Calculated properties

TPSS run on ZrNbTiGe2 in Cmmm (remark: doubtful: it includes the strain energy of another functional's geometry) finished: formation enthalpy = -0.73 eV atom⁻¹
PBEsol+D3(BJ) run on In2Ga2TeSe2S in Pm, no. 6 (remark: doubtful: it includes the strain energy of another functional's geometry) finished: formation enthalpy = -0.42 eV atom⁻¹
LDA run on LiCdPSe4 in I-4, no. 82 (remark: doubtful: it includes the strain energy of another functional's geometry) finished: formation enthalpy = -0.41 eV atom⁻¹
PET-OMat-S (machine-learned potential) run on Ti6W3CoNi2 in Cmmm, no. 65 finished: formation enthalpy = -0.20 eV atom⁻¹
r2SCAN run on Ga4Al2PBi2Sb3 in P1, no. 1 finished: formation enthalpy = -0.16 eV atom⁻¹
LDA run on Ti3AlO in Cmcm, no. 63 (remark: doubtful: it includes the strain energy of another functional's geometry) finished: formation enthalpy = -1.48 eV atom⁻¹
PBEsol run on SrIr2SnSb in P4/nmm, no. 129 finished: formation enthalpy = -0.48 eV atom⁻¹
r2SCAN+SOC run on FrCuAs in C2/m, no. 12 (remark: doubtful: it includes the strain energy of another functional's geometry) finished: formation enthalpy = -0.34 eV atom⁻¹